DFT results

DFT (PBEsol) predicts that InAlGa2O6 (space group Cm) (remark: without LO-TO splitting) has a maximum zone-center phonon frequency (no LO-TO splitting) of 728 1/cm.

DFT (r2SCAN) predicts that Zn<sub>2</sub>Hg<sub>4</sub>S<sub>3</sub>Se<sub>3</sub> (space group P3m1) (-2.25% biaxial strain in the (0001) plane) has an elastic strain energy of 7.195 meV/atom and a mean in-plane stress (negative in compression) of -2.043 GPa.

rVV10 gives BiYO<sub>2</sub>I<sub>2</sub> (space group P4mm) (+3% biaxial strain in the (001) plane) (remark: without LO-TO splitting) a maximum zone-center phonon frequency (no LO-TO splitting) of 418 1/cm.

PET-MAD-S 1.6 (machine-learned potential) predicts that In2GaAl2P5 (space group R3m) has a polycrystalline shear modulus in the Voigt-Reuss-Hill approximation of 39.03 GPa, an aggregate Young's modulus Y (VRH) of 99.31 GPa, an elastic stiffness constant C<sub>11</sub> of 130.7 GPa, an elastic stiffness constant C<sub>12</sub> of 46.31 GPa, an elastic stiffness constant C<sub>13</sub> of 38.37 GPa and an elastic stiffness constant C<sub>33</sub> of 146.8 GPa.

DFT (PBEsol) predicts that elemental tin (space group C2/m) has a density of electronic states g(E) within roughly 0.2 eV on either side of the Fermi level of 0.071 states/eV per atom.

DFT (r2SCAN) gives SnZn<sub>8</sub>Ge<sub>3</sub>O<sub>16</sub> (space group Cm) (remark: doubtful) a directionally averaged hole effective mass (harmonic mean) of 1.234 m_0.

Stillinger-Weber (force field) gives Hg<sub>3</sub>CdSTe<sub>3</sub> (space group Amm2) (+1.6% biaxial strain in the (001) plane, other dimensions held) a lowest zone-centre optic mode frequency (negative when imaginary) of 42.50 1/cm.

DFT (PBEsol) gives Ba<sub>2</sub>CN<sub>2</sub>BrI (space group Cm) a formation energy per atom of -1.44 eV atom⁻¹.

vdW-DF-cx predicts that lead cadmium tin selenide (Pb<sub>2</sub>CdSnSe<sub>4</sub>) (space group R3m) (-1.6% uniaxial strain along [0001]) has a computed energy gap of 0.22 eV.

hybrid DFT (HSE06) gives lithium tetraselenophosphate (space group I-42m) a formation energy per atom of -0.87 eV atom⁻¹.

DFT (PBEsol) predicts that 2H-barium nickel trioxide (space group P6<sub>3</sub>/mmc) (+1.5% biaxial strain in the (10-10) plane) has a lowest zone-centre optic mode frequency (negative when imaginary) of -43.69 1/cm.

hybrid DFT (HSE06) gives ditungsten nitride (space group P6<sub>3</sub>/mmc) (+1.6% biaxial strain in the (0001) plane, other dimensions held) a density of electronic states g(E) within roughly 0.2 eV on either side of the Fermi level of 0.438 states/eV per atom, an elastic strain energy of 17.43 meV/atom and a mean in-plane stress (negative in compression) of 13.91 GPa.

DFT (LDA) gives Mg<sub>2</sub>SrPAs (space group I4mm) a formation energy per atom of -0.88 eV atom⁻¹.

DFT (r2SCAN) gives intermetallic NiCu<sub>3</sub>Ag<sub>2</sub> (space group P-3m1) a volume per atom of 13.4 Å3/atom.

PBEsol+DMFT predicts that intermetallic Hf<sub>2</sub>RhAl<sub>3</sub> (space group R-3m) has a maximum long-time d-shell magnetic moment in the paramagnetic phase of 0.036 μ_B, a largest instantaneous d-electron local moment of 1.185 μ_B and a quasiparticle mass enhancement of 1.015.

DFT (r2SCAN) predicts that Si<sub>2</sub>GeSn (space group Pmm2) (remark: without LO-TO splitting) has a maximum zone-center phonon frequency (no LO-TO splitting) of 446 1/cm.